amorphous O-Si (33.3 at.% Si, balance O), gallium substituting for silicon (Ga_Si), site average by HSE (remark: this method failed its lab check; a learned potential made the glass; HSE06 spreads holes too much in silica; often metastable) → transition level ε(-2/-1) measured from the VBM 8.80 eV, transition level ε(-2/-1) measured down from the CBM -1.30 eV
amorphous Zr₀.₆₄Ti₀.₀₈Nb₀.₀₆Te₀.₂₂O₂.₀₃ by r2SCAN+rVV10 (remark: a learned potential made the glass) → Cahill-Pohl minimum thermal conductivity at 300 K 0.94 W m-1 K-1, κ_min (Cahill-Pohl, high-T limit) 1.1 W m-1 K-1, longitudinal speed of sound 5.09 km s⁻¹, shear wave velocity 2.77 km s⁻¹
amorphous Sn₀.₇₁In₀.₂₉Ox by r2SCAN+rVV10 (remark: a learned potential made the glass) → phonon heat capacity Cv(100 K) in the harmonic approximation 0.156 J/(g K), phonon heat capacity Cv(150 K) in the harmonic approximation 0.232 J/(g K), phonon heat capacity Cv(200 K) in the harmonic approximation 0.292 J/(g K), phonon heat capacity Cv(250 K) in the harmonic approximation 0.336 J/(g K), phonon heat capacity Cv(300 K) in the harmonic approximation 0.369 J/(g K), phonon heat capacity Cv(400 K) in the harmonic approximation 0.410 J/(g K)
amorphous Zn₀.₅₃Sn₀.₃Si₀.₁₇O₁.₄₇ by r2SCAN+rVV10 (remark: a learned potential made the glass; this method failed its lab check; its conductivities tend to be low) → Allen–Feldman thermal conductivity κAF at T = 100 K 0.426 W m-1 K-1, Allen–Feldman thermal conductivity κAF at T = 150 K 0.553 W m-1 K-1, Allen–Feldman thermal conductivity κAF at T = 200 K 0.636 W m-1 K-1, Allen–Feldman thermal conductivity κAF at T = 250 K 0.693 W m-1 K-1, Allen–Feldman thermal conductivity κAF at T = 400 K 0.780 W m-1 K-1, Allen–Feldman thermal conductivity κAF at T = 500 K 0.807 W m-1 K-1
amorphous Si₀.₆₂La₀.₃₈O₁.₈₁ by r2SCAN+rVV10 (remark: a learned potential made the glass; this method failed its lab check; its conductivities tend to be low) → Allen-Feldman thermal conductivity at 300 K 0.626 W m-1 K-1, thermal diffusivity a (T = 300 K) 0.318 mm²/s
amorphous silicon lanthanum oxynitride (La/(Si+La) = 0.19, N/(N+O) = 0.18) by HSE (remark: a learned potential made the glass) → calculated band gap (tail states included) 4.763 eV
amorphous Sb16Ge9Te75 by r2SCAN+rVV10 (remark: a learned potential made the glass) → mass density ρm 5.709 g/cm^3, E 20.458 GPa, mean coordination number 2.560, mean bond distance 2.820 Å, energy of formation from the elements 0.053 eV atom⁻¹
amorphous Si₀.₅₅Y₀.₃₆Ca₀.₀₉O₁.₇₃ by r2SCAN+rVV10 (remark: a learned potential made the glass) → Cahill-Pohl minimum thermal conductivity at 300 K 0.98 W m-1 K-1, κ_min (Cahill-Pohl, high-T limit) 1.1 W m-1 K-1, longitudinal speed of sound 5.50 km s⁻¹, shear wave velocity 2.94 km s⁻¹
amorphous Hf₀.₈₂Al₀.₁₈O₁.₉₁ by r²SCAN (remark: a learned potential made the glass) → static k value 17.522
amorphous Hf40Si34Al26 oxide by r2SCAN+rVV10 (remark: a learned potential made the glass) → high-frequency relative permittivity (ε∞) 3.19, ε_static 10.1
amorphous O-Al-Hf (25 at.% Al and 12.5 at.% Hf, balance O), nickel substituting for aluminum (Ni_Al), site average by HSE (remark: this method missed its lab check; a learned potential made the glass; often inside a band) → vertical CTL (-1 → -2) vs. VBM 6.34 eV, vertical (Franck–Condon) -1 → -2 transition level below the CBM -0.61 eV
amorphous In₀.₅₄Zn₀.₃₃Ga₀.₁₃Ox by r2SCAN with HSE06's shift (remark: a learned potential made the glass) → refractive index at a wavelength of 633 nm 2.115